First-principles data

PBE predicts that ordered ZnS₀.₅Te₀.₅(112̄0) surface (space group P3m1, No. 156) (6.1 Å slab) has an ionization potential (IP) of 5.58 eV.

PET-MAD-S 1.6 (machine-learned potential) predicts that Hg6MgZnS6Se2 (space group Cm) has a mean atomic volume of 25.7 A^3/atom.

PBE predicts that a film, in (110) orientation, of InP (approx. thickness 8 Å, As instead of the outermost P) has an ionization potential (IP) of 4.80 eV.

PBE+D3 gives ordered In₀.₅Al₀.₅N(112̄0) surface (space group P3m1, No. 156) (6.6 Å slab) an ionization potential (IP) of 5.46 eV.

PET-OMat-S (machine-learned potential) gives C14 Mn₂Sc (space group P6₃/mmc, No. 194) a formation energy of -0.18 eV per atom.

optB86b-vdW gives MoTi₃N₂(010) surface (space group Imm2, No. 44) (8.3 Å slab) a WF of 3.79 eV.

EAM (force field) predicts that Ni₃Fe₄(110) surface (space group C2/m, No. 12) (3.9 Å slab) has an E_surf of 1.84 J/m^2.

r2SCAN predicts that CaGeSi(112̄0) surface (space group R3m, No. 160) (3.9 Å slab) (remark: doubtful) has an E_vac − E_CBM of 2.85 eV.

HSE06@PBE predicts that Ga₃Se₂S (space group Cm, No. 8) has a calculated band gap of 1.76 eV.

SevenNet-l3i5 (machine-learned potential) gives Al₁₂Ni₂Rh₆RuIr₃ (space group Fmm2, No. 42) an aggregate shear-wave velocity V_S of 2.414 km/s and a Θ_D (elastic) of 341.5 K.

AM05 predicts that a Sb_Sn center in ordered Sn₀.₁₂₅Ge₀.₆₂₅Si₀.₂₅ (space group P3m1, No. 156) (1 in every 4 substituted) (remark: doubtful) has a DOS within ~0.4 eV of E_F of 0.129 states/eV per atom.

PBEsol gives Ga2AlN3 (space group Imm2) a mean atomic volume of 11.1 A^3/atom.